{"formula": "(101) face of α-cristobalite (SiO2) bearing 4.9 single silanols (≡Si–OH) per square nanometre", "case": "reaction O-AlMeCl* + NH2 → O-AlCl(CH2)* + NH3 (hydrogen abstraction by a radical; following O-H* + AlMe2Cl → O-AlMeCl* + CH4; the grafted Al is bonded to one O and one OH of the surface), simulation cell of area 1.63 nm²", "xc": "transition-state theory on rev-vdW-DF2//r2SCAN+rVV10", "remark": "not checked against measurements; a lower path may exist; depends by tenths of an eV on whether the radical is hydrogen-bonded; depends on whether the radical takes a hydrogen bond", "common logarithm of the reaction rate in s⁻¹ per open site under 1 Torr of reactant gas at 100 °C": 3.0, "common logarithm of the reaction rate in s⁻¹ per open site under 1 Torr of reactant gas at 200 °C": 3.1, "common logarithm of the reaction rate in s⁻¹ per open site under 1 Torr of reactant gas at 300 °C": 3.1, "common logarithm of the reaction rate in s⁻¹ per open site under 1 Torr of reactant gas at 400 °C": 3.2}